First-principles data

r2SCAN+U gives Cr1 Ho1 O6 Te1 (P-31c, trigonal) (temperature: 300 K) a κ_L along a in a single 100 nm grain of 7.8 W m⁻¹ K⁻¹, a κ_L ∥ b (within one 100 nm grain) of 7.8 W m⁻¹ K⁻¹ and a κ_L ∥ c (within one 100 nm grain) of 6.3 W m⁻¹ K⁻¹. r2SCAN+U gives F2 Mn1 O8 P2 V1 (P-1, triclinic) (temperature: 600 K) a κ_L along a in a single 100 nm grain of 3.5 W m⁻¹ K⁻¹, a κ_L ∥ b (within one 100 nm grain) of 3.1 W m⁻¹ K⁻¹ and a κ_L ∥ c (within one 100 nm grain) of 3.2 W m⁻¹ K⁻¹.